DFT results

## fluorosilicate glass (SiOF) with 7 atomic percent fluorine (model composition Si36F8O68), one Kr atom, diffusion bottleneck in a single cell, its center 2.34 Å from the closest atom of the guest-free glass, closest contact d(Kr–F) = 2.87 Å
transition-state theory on r2SCAN+rVV10 results
remark: not checked against measurements; the glass is a bond-switching model; uncertain by an order of magnitude or more; a real film may be far more permeable
log10 permeability coefficient (mol m⁻¹ s⁻¹ Pa⁻¹) for that cell at 200 °C, dilute gas: -19.4
log10 permeability coefficient (mol m⁻¹ s⁻¹ Pa⁻¹) for that cell at 400 °C, dilute gas: -17.7
log10 permeability coefficient (mol m⁻¹ s⁻¹ Pa⁻¹) for that cell at 900 °C, dilute gas: -16.0

## amorphous indium zinc oxide with an atomic In:Zn ratio of 1:2, O atom (neighbours Zn at 1.98 Å (which has 4 O), In at 2.06 Å (5 O), In at 2.10 Å (5 O); 2.53 Å from the defect) at an O vacancy (charge 0; the missing O was bonded to 2 In and 2 Zn; nearest metals In at 2.0 Å, Zn at 2.0 Å, Zn at 2.1 Å, In at 2.4 Å and Zn at 3.4 Å)
LAK ΔSCF on r2SCAN geometries results
remark: not checked against measurements; a learned potential made the glass; it may ionize in a larger cell
ΔBE(O 1s) relative to the O mean in the defect-free film: -0.22 eV